Calculated properties

When the reactant complex of the gas-phase oxidative addition Cu(acac) + CH3OH → CuH(CH3O)(acac) (singlet; acac: acetylacetonate) is calculated with r2SCAN-D4//ωB97X-D3(BJ) (remark: not checked against measurements), the H_rel (298 K, separated reactants as zero) is -82.5 kJ/mol.

We ran DFT-r2SCAN on cubic CeO2 (Fm-3m) (fluorite, sheared on the (001) plane in the [100] direction, all other stresses relaxed to zero) (remark: past the first instability in r2SCAN) and found that its strain energy at 49% shear strain is 460.3 meV per atom.

We ran DFT-r2SCAN on a free-standing (101) nanofilm (thickness 1.19 nm) of tetragonal MoSi2 (I4/mmm) (conduction along [010] at 300 K, partitioned by atomic-sphere projection weights, slab of 12 atomic layers cleaved to leave Si 0.99 Å above the underlying Mo plane on each face, ordered array of 7.4 H adatoms per nm² on the upper face) and found that its relative contribution of atomic layer 6 from the top (silicon) to the ballistic conductance is 0.7 %, its relative contribution of atomic layer 7 from the top (silicon) to the ballistic conductance is 0.9 %, its relative contribution of atomic layer 8 from the top (molybdenum) to the ballistic conductance is 18.9 %, its relative contribution of atomic layer 9 from the top (silicon) to the ballistic conductance is 1.8 %, its relative contribution of atomic layer 10 from the top (silicon) to the ballistic conductance is 1.8 % and its relative contribution of atomic layer 11 from the top (molybdenum) to the ballistic conductance is 40.8 %.

When the reaction Al(hfac)I* → AlI* + hfac* on Al/Cu-terminated θ-CuAl2(101) (hfac: hexafluoroacetylacetonate) is calculated with optB88-vdW//rev-vdW-DF2 (remark: the same calculation in rev-vdW-DF2 missed its lab check; the surface itself rearranges), the forward activation barrier from the adsorbed reactant is 1.47 eV.

We ran PBE0-D3(BJ)/SMD//B3LYP-D4 with 12 explicit outer waters on the aqueous half-reaction [Sn(C6H6O7)(OH)2(H2O)2] + 2 e⁻ ⇌ [Sn(C6H4O7)(H2O)]²⁻ + 3 H2O (ligand, in any protonation state: citrate) (remark: the method's mean absolute error on like measurements is 0.19 V) and found that its E°_red (vs. SHE) is 0.09 V.

We ran LAK with a full core hole on r2SCAN geometries on an O atom (neighbours Ga at 1.94 Å (which has 5 O), In at 2.11 Å (5 O), In at 2.13 Å (5 O)) in In-Ga-Zn oxide (amorphous, 4:1:1 metal atomic ratio) (undefected host, quenched structure no. 5, broadening width 1 eV, energies corrected to reproduce the experimental peak in ZnO) (remark: such values missed their lab check; a learned potential made the glass) and found that its O K-edge XANES onset energy at σ = 0.25 Mb is 530.93 eV, its O K-edge XAS centroid (528–548 eV) is 538.51 eV, its X-ray absorption peak energy Ep (O K edge, 1st of 4 peaks) is 531.9 eV, its energy position of oxygen K-edge XANES peak 2 of 4 is 534.0 eV, its photon energy at the 3rd of 4 O K-edge absorption maxima is 539.2 eV and its photon energy of the 4th of 4 absorption maxima at the oxygen K edge is 545.5 eV.

When gaseous RhH2F (name: fluorodihydridorhodium) is calculated with binary-encounter-Bethe (BEB) theory on Hartree-Fock orbitals with an ωB97M-V threshold (remark: not checked against measurements; a species has a lower, rearranged form), the ⟨σ_ion v⟩ for Maxwellian electrons at kT_e = 2 eV is 1e-16 m³/s.

When the reaction Cl* + H* → HCl (ligand's removal by adsorbed hydrogen; following HCl → Cl* + H*) on clean (0001) surface of Co (cell cross-section 0.84 nm² parallel to the surface) is calculated with r2SCAN+rVV10 (remark: not checked against measurements), the energy of reaction to the separated products is 2.30 eV, the reaction energy to the adsorbed products, before desorption is 2.02 eV and the product desorption energy is 0.28 eV.